Calculated properties

compound, space group, method, formation energy [eV/atom]
Cd4AlPTe4, Cm, r2SCAN+rVV10, -0.48
rutile iron dioxide, -, DFT-r2SCAN, -1.33